Computed values

| crystal | symmetry | case | method | remark | result |
|---|---|---|---|---|---|
| disilicon dinitride oxide | Cmc2₁, no. 36 | nitrogen–oxygen complex (NO–ON), charge -1, spin 1/2, about C1 symmetry, nucleus: N with 2 Si at 1.61 to 1.62 Å, part of the defect, 4.41 Å from the atom with the most spin | HSE | this charge is never the stable one | a_iso(¹⁴N) 0.04 MHz; ¹⁴N anisotropic hyperfine constant b (A∥ = a + 2b) 0.14 MHz; ¹⁴N quadrupole coupling constant e²qQ/h 0.95 MHz; asymmetry of the EFG tensor 0.59; N↑ − N↓ in the atom's Voronoi cell 0.002 electrons; p contribution to the site's PAW-sphere spin magnetisation 0.001 electrons |
| zinc blende indium phosphide | - | beryllium–phosphorus complex (BeIn–PIn), charge -1, Cs symmetry, local vibrational mode: the 5th highest of 13 found about its light atoms | r²SCAN | further local modes may be missing; the cell may be too small; may lie within the host's longitudinal optical band | proportion of the vibrational mode's kinetic energy localised on the phosphorus of the defect 0.20; squared amplitude of the normalised mass-weighted eigenvector on a P atom 2.24 Å from the defect Be, larger of 2 such values 0.19; kinetic-energy fraction of the mode carried by the higher-contributing of 2 P atoms 2.32 Å from the defect's P 0.09; kinetic energy distribution (KED) fraction of the mode for P at 2.32 Å from the defect P (lower-share atom of 2) 0.08; lesser of the fractional contributions to the mode kinetic energy from the 2 P neighbours 2.24 Å away from the Be of the defect 0.04; squared amplitude of the normalised mass-weighted eigenvector on a P atom 2.26 Å from the defect Be, larger of 2 such values 0.04 |
| amorphous mixed oxide of indium, gallium and zinc in the atomic proportions 3:2:1 | - | In atom (with a share of the trapped electrons; neighbours O at 2.19, 2.20, 2.25, 2.33 and 2.50 Å; nearest metal In at 2.95 Å; 2.49 Å from the defect) at an O vacancy holding one H (charge -1; as H on metal; the missing O was bonded to 1 In, 1 Ga and 1 Zn; nearest metals In at 1.9 Å, Ga at 2.0 Å, Zn at 2.4 Å, In at 2.5 Å and Ga at 3.0 Å) | r²SCAN ΔSCF | not checked against measurements; a learned potential made the glass; it may ionize in a larger cell; metals trap two of the electrons, and in HSE06 such forms are almost never as stable as charge +1; includes a lasting rearrangement of the glass; without the cell's charged background, about 0.2 eV higher per unit of positive charge | ΔEB(In 3d) with respect to the pristine-film In average -0.23 eV |
| Sc-doped polar orthorhombic HfO₂ (Pca2₁) with Sc on 12.5% of cation sites and charge-compensating vacancies on 3.12% of O sites | - | (001) film at 0% biaxial strain, one quasi-random Hf28Sc4O62 cell, uniform polarization reversal through the tetragonal structure | GGA-PBEsol | the same calculation in r2SCAN+rVV10 missed its lab check; the tetragonal structure is distorted; real films switch at far lower fields | intrinsic coercive field from the maximum slope of the switching path, forward 15.8 MV/cm; intrinsic Ec from the steepest slope of the path (backward) 12.2 MV/cm |
| reactant complex of the gas-phase abstraction Rh(EtCp)(CO)2 + F → Rh(cyclo[C(CH2CH2)CHCHCHCH])(CO)2 + HF | - | doublet | ωB97X-D3(BJ) | - | distance between the C and H atoms whose bond is broken in the reaction 1.10 Å; MBO of the C–H bond that breaks in the reaction 0.96; distance between the F and H atoms that become bonded in the reaction 2.47 Å; F-H MBO (bond formed on reaction) 0.03 |
| amorphous Ta₂O₅ surface with an OH density of 4.7 nm⁻² | - | reaction O-H* + O-Ta(NtBu)(NEt2)2* → (O)2Ta(NtBu)(NEt2)* + HNEt2 (later ligand exchange; following O-H* + Ta(NtBu)(NEt2)3 → O-Ta(NtBu)(NEt2)2* + HNEt2; the grafted Ta is bonded to one O of the surface), 1.27 nm² cell | HSE06-D3(BJ)//r²SCAN+rVV10 | r2SCAN+rVV10 missed its lab check on barriers; may be largely strain; one patch of a glass that a learned potential made; other bonds change too; the starting surface has a lower form | activation barrier 0.58 eV; reverse activation energy from the adsorbed products 0.79 eV; energetic span δE, max(Ej − Ei) with state j after state i, desorption included 0.58 eV |
| rearranged form of bare β-Si3N4(0001) | - | recoil ejection of Si from the surface, kick along the outward normal to the Si atom, which has 3 Si-N bonds to the surface and lies 0.66 Å below the highest atom, 1.50 nm² cell at 0 K | r²SCAN | - | mean silicon-nitrogen bond length to the surface before the kick 1.70 Å; QTAIM charge of the kicked Si atom prior to the kick 2.90 e; mean Bader charge on the bonded N neighbors before the kick -2.22 e |
| amorphous oxide of In and Ga in the atomic ratio 2:1 | - | O atom (bonded to 3 In; 3.31 Å from the defect) at an O vacancy holding one H (charge -1; as H on metal; the missing O was bonded to 2 In and 1 Ga; nearest metals In at 1.6 Å, Ga at 1.8 Å, In at 2.2 Å, In at 3.5 Å and In at 3.5 Å) | HSE06 on r²SCAN geometries | such values missed their lab check; a learned potential made the glass; it may ionize in a larger cell; metals trap two of the electrons, and in HSE06 such forms are almost never as stable as charge +1 | oxygen-17 quadrupolar coupling C_Q 3.34 MHz |
| single Ge adatom on a MoTe₂ monolayer | - | - | HSE06+D3(BJ)//r²SCAN+rVV10 | not checked against measurements; functionals disagree on its spin | E_ads (vs. isolated atom, negative = bound) -1.485 eV |
| cubic (B1) Al₀.₇₅Sc₀.₂₅N with 2.08% cation-site Ca and 2.08% anion-site O substitution | - | stress-free, one quasi-random Al35Sc12CaN47O cell | HSE06 on r²SCAN+rVV10 geometries | the same calculation in r2SCAN+rVV10 missed its lab check | energy above the wurtzite phase 170.4 meV per formula unit |
| α-gallium nitride | - | arsenic–manganese complex (AsN–MnGa), charge -1, spin 5/2, about C3v symmetry, nucleus: N with 4 Ga at 1.96 to 1.99 Å, 2.68 Å from the atom with the most spin | HSE | - | p contribution to the site's PAW-sphere spin magnetisation 0.022 electrons |
| gaseous Hf(OMe)4(NMe3) | - | name: tetramethoxo(trimethylamine)hafnium | ωB97M-V//ωB97X-D3(BJ) | - | O 2p AO contribution to the ionized MO (vertical ionization) 79 %; H 1s AO contribution to the ionized MO (vertical ionization) 14 %; C 2p AO contribution to the ionized MO (vertical ionization) 6 %; r.m.s. radius of the orbital that loses an electron on vertical ionisation 2.4 Å |
| fluorinated (101̄0) facet of wurtzite-phase ZnO carrying 11.9 F per square nanometre | - | ligand transfer F* + SiBr(CH3)3 → Br* + SiF(CH3)3, which hands Br to a top Zn atom (originally bonded to 4 F and 1 O), 1.34 nm² cell | r²SCAN+rVV10 | not checked against measurements; the surface is metastable, as it has a lower form | adsorption energy before reaction (negative if bound) -0.73 eV; E_rxn, isolated reactants to isolated products -1.14 eV; E(adsorbed products) − E(separated reactants) -1.34 eV; desorption energy of the gaseous reaction product 0.20 eV |
| aqueous [Rh(C3H4N2)(OH)(H2O)4]²⁺ | - | octahedral, singlet, ligand bound by 1 ring N, protonated at ring N; ligand, in any protonation state: imidazole | ωB97M-V/SMD//B3LYP-D4 with no outer waters | - | E_HOMO -9.565 eV; ε_LUMO (orbital may be diffuse) 0.069 eV; continuum-model energy of solvation -868.9 kJ/mol; magnitude of the dipole moment with the center of mass as origin 2.93 D |
| single In adatom at an A step (with a square microfacet) of Ni(111) | - | - | transition-state theory on r²SCAN+rVV10 with RPBE's prefactor | this method missed its lab check on barriers; the prefactor is assumed, and may be tenfold off | rate constant k(25 °C) per path for descent of the step by the exchange mechanism 1.0 s⁻¹; rate constant k(100 °C) per path for descent of the step by the exchange mechanism 250 s⁻¹; rate constant k(250 °C) per path for descent of the step by the exchange mechanism 130000 s⁻¹; rate constant k(400 °C) per path for descent of the step by the exchange mechanism 4.2e+06 s⁻¹ |
| one Ni adatom at the triangular-microfaceted B step of the Zn(0001) surface | - | - | transition-state theory on r²SCAN+rVV10 | this method missed its lab check on barriers; a lower site may have been missed; the adatom is metastable, as it's lower once it enters or rearranges the surface; the prefactor is assumed, and may be tenfold off; only a scale, as the barrier is under 3 kT | step-edge diffusion hop rate per path along the lower side of the step at 400 °C 9.7e+11 s⁻¹ |
| gas-phase N₂H₄ activation by RhH(PF₃)₃ through oxidative addition to yield RhH(NH₂)₂(PF₃)₃ | - | - | ωB97M-V//ωB97X-D3(BJ) | this method missed its lab check on transition metals' reaction enthalpies; a species has a lower, rearranged form; a species is a high-lying quintet, not what would really form | enthalpy of reaction at 298 K 382.7 kJ/mol; reaction Gibbs free energy (T = 100 °C, p = 1 bar) 413.6 kJ/mol; reaction Gibbs free energy (T = 200 °C, p = 1 bar) 422.7 kJ/mol; reaction Gibbs free energy (T = 300 °C, p = 1 bar) 431.3 kJ/mol; reaction Gibbs free energy (T = 400 °C, p = 1 bar) 439.6 kJ/mol |
| amorphous oxide of In and Zn in the atomic ratio 5:1 | - | In atom (bonded to 5 O and 1 H; to 5 O without the defect; 2.13 Å from the defect) at interstitial H (charge -1; as H on metal; nearest metals In at 1.8 Å, In at 2.1 Å, In at 2.8 Å, In at 3.1 Å and In at 3.2 Å) | r²SCAN | such values missed their lab check, which had only other elements; a learned potential made the glass; usually not the lowest form at this charge | C_Q (e²qQ/h) of ¹¹⁵In -46 MHz; asymmetry ηQ of the quadrupole coupling tensor 0.69 |
| amorphous Al₂O₃ film with TaN(001) top and bottom electrodes and 4.8 × 10¹⁴ cm⁻² of extra oxygen | - | Ta atom (bonded to 1 C at 1.82 Å and 5 N at 2.14 to 2.67 Å; bonded to the added C; 0.3 Å outside the electrode's outer plane) at C on O's site (2.1 Å into the amorphous Al2O3 from the electrode's outer plane) in a stack | LAK ΔSCF on r²SCAN geometries | atoms' shifts narrowly missed their lab check; one small model of the interface; the stack has a lower, rebuilt form | Ta 4f CLS vs. the same atom with the defect absent -1.41 eV |
| OH-terminated amorphous InGaZnO₄ (6.9 OH nm⁻²) | - | C atom (in C8H20N2OTa; bonded to N and 3 C) of the adsorbed product of the step O-Ta(NtBu)(NEt2)2* + H2O → O-Ta(NtBu)(NEt2)(OH)* + HNEt2 (earlier: Ta(NtBu)(NEt2)3 binds at O-H and loses NEt2 as HNEt2), coverage 0.86 per nm² | r²SCAN+rVV10 | one small patch, and a learned potential made the glass; the surface is metastable, as it has a lower form; the product may have lower forms | d(C–N) 1.43 Å; bond distance R(C–C) 1.53 Å; z − z(top heavy atom of the adsorbate-free surface) 1.8 Å |
| gas-phase N₂H₄ activation by RhCl₃ through oxidative addition to yield Rh(NH₂)₂Cl₃ | - | - | PBE0-D3(BJ)//ωB97X-D3(BJ) | the same calculation in ωB97M-V missed its lab check on activation energies; a ground state's spin is unsure; spin-contaminated | ΔHTS (298 K, singlet, step 2 of 2, vs. separated reactants) -13.1 kJ/mol |
| bulk YF3 | Pnma | etch reaction YF3(s) + 3 HI(g) → YI3(g) + 3 HF(g) | HSE06-D3(BJ)//r²SCAN+rVV10 | only r2SCAN+rVV10 has a lab check's verdict | overall reaction energy per atom removed 4.47 eV |
| bare α-Al2O3(0001) | - | Cl atom (bonded to Nb; Cl-Nb 2.37 Å) of intact adsorbed NbCl5, coverage 0.73 per nm² | r²SCAN on r²SCAN+rVV10 geometries | at best metastable, as a reacted form is lower | ground-state QTAIM charge of Cl -0.47 e |
| pristine iridium (111) substrate | - | surface Ir atom (bonded to 9 Ir, and to O of the adsorbate; 0.1 Å above the adsorbate-free surface's top heavy atom; one of 3 alike) beside the adsorbed product of the step OH* → O* + H* (earlier: OH is adsorbed alone), coverage 0.98 per nm² | r²SCAN on r²SCAN+rVV10 geometries | the product may have lower forms | ground-state QTAIM charge of Ir 0.19 e; net Bader charge of the core-ionized iridium atom, core-hole charge included 0.03 e |